formula; system; method; remark; ¹⁷O quadrupole coupling constant (C_Q) [MHz]; EFG asymmetry parameter η
amorphous InGaZnO₄; "O atom (bonded to 3 In and 1 Zn; 3.03 Å from the defect) at an O vacancy (charge +2; the missing O was bonded to 1 In, 1 Ga and 2 Zn; nearest metals Zn at 2.2 Å, Zn at 2.4 Å, In at 2.4 Å, Ga at 3.0 Å and In at 3.6 Å)"; DFT-r2SCAN; "such values missed their lab check; a learned potential made the glass; includes a lasting rearrangement of the glass; the sign means little, as η is near 1"; -1.14; 0.98
a-In–Ga–Zn–O with cation ratio In:Ga:Zn = 2:1:1; O atom (bonded to 1 Ga and 3 Zn at 1.88 to 2.11 Å), defect-free, quenched sample 7; DFT-r2SCAN; "such values missed their lab check; a learned potential made the glass"; 2.80; 0.37